Computed values

compound	space group	method	result
In5Ga2	P-1	r2SCAN meta-GGA	number of electrons in occupied 4p states per Ga atom 2.1; mean energy of the filled gallium 4p states measured from the Fermi level -3.57 eV
Rb₂SnTe₂S	P1̄, no. 2	r2SCAN+rVV10	number of electrons in occupied 4p states per Rb atom 6.0; occupied Rb 4p band center relative to the valence band maximum -10.65 eV; number of electrons in occupied 5s states per Sn atom 1.3; occupied Sn 5s band center relative to the valence band maximum -7.73 eV; number of electrons in occupied 5p states per Sn atom 2.1; number of electrons in occupied 5s states per Te atom 1.8
Sc₆Ru₂Bi	Immm, no. 71	r2SCAN meta-GGA	number of electrons in occupied 3d states per Sc atom 1.8; mean energy of the filled scandium 3d states measured from the Fermi level -1.65 eV; number of electrons in occupied 4d states per Ru atom 7.6; mean energy of the filled ruthenium 4d states measured from the Fermi level -2.33 eV; number of electrons in occupied 6s states per Bi atom 1.7; mean energy of the filled bismuth 6s states measured from the Fermi level -11.75 eV
BaPdSn	P2₁/c, no. 14	r2SCAN meta-GGA	number of electrons in occupied 5p states per Sn atom 3.3; mean energy of the filled tin 5p states measured from the Fermi level -2.07 eV